Simulation summary

| Crystal | Space group | Case | Method | Substitutional energy [eV] |
|---|---|---|---|---|
| Pd2Ge | P31m | point defect Sb_Pd (11-fold site), 1 in 18 | DFT (r2SCAN) | 2.12 |